Calculated properties

[RPBE//rev-vdW-DF2] CH3CO(ads) on Ir(100) (remark: the same calculation in rev-vdW-DF2 missed its lab check): formation energy relative to CH4(g), H2O(g) and H2(g) = 2.11 eV
[rev-vdW-DF2] OH adsorbate on the Si-terminated (011) surface of PtSi (axis setting b < a < c) precovered with 15.8 Si atoms per nm², surface cell area 1.58 nm² (remark: this method missed its lab check on clean surfaces; the surface itself rearranges; the layer rearranges into a lower form than its reference; the search may have missed a lower arrangement of the layer): E_form using H2O gas and H2 gas as references = -1.32 eV, shift in adsorption energy vs. the clean surface (positive if weaker) = 0.15 eV
[optB88-vdW//rev-vdW-DF2] iPr-amd adsorbed on Al-terminated Ni2Al3(10-11), iPr-amd: N,N'-diisopropylacetamidinate (remark: the same calculation in rev-vdW-DF2 missed its lab check): formation energy relative to CH4(g), NH3(g) and H2(g) = 3.99 eV
[RPBE//rev-vdW-DF2] CH3O on EtCp-precovered Ru(10-15) (1.8 EtCp/nm²), surface cell area 1.69 nm² (remark: the same calculation in rev-vdW-DF2 missed its lab check on clean surfaces): formation energy relative to CH4(g), H2O(g) and H2(g) = 0.86 eV
[r2SCAN+rVV10//rev-vdW-DF2] SiH3SiH2SiH2(ads) on Si-terminated t-MoSi2(112) (Br precoverage = 6.5 nm⁻²), surface cell area 1.24 nm² (remark: the same calculation in rev-vdW-DF2 missed its lab check on clean surfaces; the surface itself rearranges; the layer rearranges into a higher form than its reference, and a lower one may exist; the layer has a lower arrangement that the search missed): E_form using SiH4 gas and H2 gas as references = -0.16 eV, shift in adsorption energy vs. the clean surface (positive if weaker) = 0.89 eV
[RPBE//rev-vdW-DF2] N(CH3)2 adsorbed on Al-terminated Al3Ti(110) precovered with 11.4 C per nm², surface cell area 1.4 nm² (remark: the same calculation in rev-vdW-DF2 missed its lab check on clean surfaces; the surface itself rearranges; an adsorbed state may be short-lived; may include a further rebuilding of the surface): formation energy relative to CH4(g), NH3(g) and H2(g) = 0.67 eV, shift in adsorption energy vs. the clean surface (positive if weaker) = -1.11 eV
[rev-vdW-DF2] atomic P adsorbed on Al/Cu-terminated θ-CuAl2(101) (remark: this method missed its lab check): E_form using PH3 gas and H2 gas as references = -0.80 eV
[r2SCAN meta-GGA] near-interfacial O vacancy in the Al2O3/In0.5Ga0.5As(001) heterostructure (As-terminated substrate), 3.6 Å into the amorphous Al2O3 from interface 2, the lower As-terminated (001) face of In0.5Ga0.5As against Al2O3, at a site bonded to 3 Al, Fermi level at the VBM of In0.5Ga0.5As, against O2 molecules (remark: one site in one model; includes a wider rearrangement of the stack; not checked against measurements): E_form(q = +1) = 6.65 eV
[RPBE//rev-vdW-DF2] AlFI on the Al-terminated (110) surface of D0₂₃ ZrAl3 (remark: the same calculation in rev-vdW-DF2 missed its lab check): formation energy w.r.t. Al(s) + HF(g) + HI(g) + H2(g) = -3.12 eV
[r2SCAN meta-GGA] an N vacancy near the interface of Si3N4 on the polar faces of Al0.25Ga0.75N, 1.5 Å into the amorphous Si3N4 from interface 1, the metal face, (0001), of Al0.25Ga0.75N against Si3N4, at a site bonded to 1 Ga + 2 Si, Fermi level at the VBM of Al0.25Ga0.75N, against N2 molecules (remark: one site in one model; the defect moves or rebonds away from this site; not converged with the cell's size; not checked against measurements): E_form(q = +1) = 0.43 eV, E_form(q = 0) = 2.50 eV, E_form(q = -1) = 4.11 eV
[HISS] Zn replacing Hf near the interface of an amorphous HfO2 layer on amorphous InGaZn4O7, 5.9 Å into amorphous HfO2 from interface 1, site bonded to 6 O, EF at the VBM of amorphous InGaZn4O7, vs hcp Zn and hcp Hf (remark: one site in one model; includes a wider rearrangement of the stack; not converged with the cell's size; a hybrid's energy for a metal is a doubtful reference; not checked against measurements): E_form(q = 0) = 10.07 eV
[r2SCAN+rVV10//rev-vdW-DF2] CHCHCHCHCH(ads) on Pt(111) (remark: the same calculation in rev-vdW-DF2 missed its lab check): E_form using CH4 gas and H2 gas as references = 4.52 eV
[HISS] H_i near the SiO2/GaN(1-100) interface, 3.3 Å into the amorphous SiO2 from interface 1, bonded to 1 O at charge +1, bonded to 1 Si at charge -1, Fermi level at the VBM of GaN, against H2 molecules (remark: one site in one model; its depth differs with its charge; not checked against measurements): E_form(q = +1) = -2.72 eV
[HSE06 hybrid DFT] interstitial F in amorphous Ga-Zn oxide (Ga:Zn = 1:2), at a site where it rests at charge -1 as a fluoride ion, with F bonded to Ga at 1.92 Å, Zn at 2.25 Å, Zn at 2.31 Å, Fermi level at the conduction band minimum, against ½F2 (remark: a learned potential made the glass; not checked against measurements; one site in one model; includes a lasting rearrangement of the glass): E_form, charge state -1 = -3.07 eV
[HSE06 hybrid DFT] missing Si atom close to the Si2N2O/Si(001) heterointerface, 3.5 Å past interface 1 into silicon, position bonded to 4 Si, electron chemical potential at the Si VBM, atomic chemical potential from Si (remark: one site in one model; a broken-symmetry spin state; not checked against measurements): E_form(q = +1) = 4.23 eV, E_form(q = 0) = 4.29 eV
[rev-vdW-DF2] CoCl adsorbed on Al/Co-terminated CoAl(110) precovered with 5.5 C2H5 per nm², 0.91 nm² cell (remark: this method missed its lab check on clean surfaces; the program warned about an electronic state; the search may have missed a lower arrangement of the layer): ΔEf (vs. Co(s), HCl(g), H2(g)) = -0.35 eV, shift in adsorption energy vs. the clean surface (positive if weaker) = 0.19 eV
[rev-vdW-DF2] SiHCl2 on Si-terminated NbSi2(10-12) with a preadsorbed CH3 density of 7.8 × 10¹⁴ cm⁻², surface cell area 1.53 nm² (remark: this method missed its lab check on clean surfaces; the surface itself rearranges; may include a further rebuilding of the surface): formation energy relative to HCl(g), SiH4(g) and H2(g) = -1.83 eV, shift in adsorption energy vs. the clean surface (positive if weaker) = 0.66 eV
[r2SCAN meta-GGA] Ga vacancy near the interface between HfO2 and GaN(0001), GaN/HfO2, Ga-polar (0001) GaN at interface 1, 6.1 Å into GaN, 4×N coordination, EF at VBM of GaN, against α-Ga (remark: one site in one model; not converged with the cell's size; not checked against measurements): E_form(q = -3) = 10.88 eV
[rev-vdW-DF2] Hf(MeCp)2(CH3) adsorbed on Si-terminated HfSi(210) (axes b < c < a) (remark: this method missed its lab check): ΔEf (vs. Hf(s), CH4(g), H2(g)) = 9.65 eV
[r2SCAN meta-GGA] V_O in a-In-Sn-O (In:Sn = 1:1), site-averaged, EF at the CBM, relative to ½O2 (remark: a learned potential made the glass; not checked against measurements): E_form, charge state +2 = 2.12 eV
[HISS] interstitial C atom close to the interface between SiO2 and 4H-SiC(1-100), 1.0 Å into the amorphous SiO2 from interface 2, bonded to 1 C + 3 Si at charge +2, bonded to 1 C + 2 Si at charge -2, Fermi level at the VBM of 4H-SiC, against graphite (remark: one site in one model; not converged with the cell's size; its depth differs with its charge; not checked against measurements): E_form(q = -2) = 9.87 eV
[r2SCAN meta-GGA] interstitial H near the interface of HfO2/SiO2 on Si(110), 6.5 Å into the Si from interface 1, the upper (110) face of Si against SiO2, bonded to 2 Si at charge +1, bonded to 1 Si at charge -1, Fermi level at the VBM of Si, against H2 molecules (remark: one site in one model; not checked against measurements): E_form(q = +1) = 1.05 eV, E_form(q = 0) = 1.74 eV, E_form(q = -1) = 2.18 eV
[HSE06 hybrid DFT] an O vacancy near the interface of amorphous ZrO2 on amorphous Al2O3, 1.9 Å into the amorphous Al2O3 from interface 1, at a site bonded to 3 Al, Fermi level at the VBM of amorphous ZrO2, against O2 molecules (remark: one site in one model; includes a wider rearrangement of the stack; not converged with the cell's size; not checked against measurements): E_form(q = 0) = 6.21 eV
[r2SCAN+rVV10//rev-vdW-DF2] Ru(Me-amd)2 adsorbed on Al/Ru-terminated RuAl(110), Me-amd: N,N'-dimethylacetamidinate (remark: the same calculation in rev-vdW-DF2 missed its lab check; the slab's lower magnetic state isn't used): formation energy w.r.t. Ru(s) + CH4(g) + NH3(g) + H2(g) = 7.29 eV